rhombohedral In₃Ba₂Ge [R3̄m, #166] was studied in AM05, where its energy of formation equals -0.5 eV/atom.
orthorhombic In₃Co₂Mn [Cmmm, #65] was studied in DFT-LDA (remark: doubtful: it includes the strain energy of another functional's geometry), where its energy of formation equals 0.1 eV/atom.